Simulation summary

We ran r²SCAN+rVV10 on KIn3Cl4 (R3m, No. 160) and found that its calculated least direct gap is 1.63 eV.
We ran r²SCAN on the (0001) surface plane of Sc2ZrTlP2S2 (R-3m, No. 166) (remark: on the first side of (0001), next to S and Sc) and found that its energy of H2's fragments side by side in r2SCAN is 1.67 eV.
We ran r²SCAN on MoCoSi (P-62m, No. 189) and found that its shear modulus is 122 GPa and its Young's modulus is 315 GPa.
We ran r²SCAN on a neutral V_O center in Ca3LaHf4O12 (Pm, No. 6) (O-rich growth conditions) and found that its formation energy is 5.96 eV.
We ran r²SCAN on Ba4NiPt3Si4 (R3, No. 146) and found that its volume is 24.3 Å³/atom.
When BAs (cubic, F-43m) is measured, the band gap is 1.81 eV. We ran HSE06+D3 on BAs (R3m, No. 160) and found that its calculated band gap is 1.78 eV.
We ran r²SCANh on La16In14SnRuO48 (P1, No. 1) and found that its formation energy is -2.79 eV/atom.
We ran r²SCAN on interstitial H in CoPd2 (P4/nmm) and found that its binding energy of one added H atom is 0.18 eV, its volume that one added H atom takes up is 4.0 Å³, its change of the cell's net moment with one H atom added is -1 μB and its net moment lost on adding one H atom is 1.00 μB.
We ran r²SCANh on Y4Fe2O9 (P21/c, No. 14) and found that its calculated least direct gap is 3.59 eV, its calculated band gap with spin-orbit coupling is 3.53 eV, its density is 4.83 g/cm³ and its energy above competing phases is 48 meV/atom.
We ran r²SCAN on ZrVSi (I4/mmm, No. 139) and found that its mean energy of a set of vacancies is 3.17 eV.
When thoreaulite (SnTa2O6) is calculated with HSE06, the calculated least direct gap is 3.09 eV.
We ran r²SCAN on RhPd2As6 (Pbca, No. 61) and found that its bulk modulus is 130 GPa.
We ran r²SCAN on ZrRuTe (Pnma, No. 62) and found that its net magnetic moment is 0.00 μB/atom.
When GaVO2 (R-3m, No. 166) is calculated with r²SCAN, the calculated band gap is 0.00 eV.
When a Ge_As center in Al5As3S3 (Pc, No. 7) is calculated with r²SCAN+rVV10, against HSE06's band edges, the defect's deepest level, from the nearer band edge is 0.68 eV, the defect's donor level, below the conduction-band bottom is 2.47 eV, the defect's acceptor level, above the valence-band top is 0.68 eV, the defect's classical barrier to capture is 2.47 eV and the peak energy of the acceptor's emission is 1.56 eV.
We ran derived from the study of a defect (r²SCAN, against HSE06's band edges), and from the study of self-trapping (r²SCAN, with the carrier's self-interaction removed) on benitoite-type BaTiSi3O9 and found that its cost of replacing a hole by a proton is -1.22 eV.